Calculated properties

formula, method, E − E_start [eV]
"Si: the Si(001) surface with 2 P and 2 H added, structure 0d8880", PBEsol, -2.99
"HfO2: polar orthorhombic HfO2 with 4 C and 1 N added, and 3 O removed, in charge state +1, structure 6b64e2", PBEsol, -6.51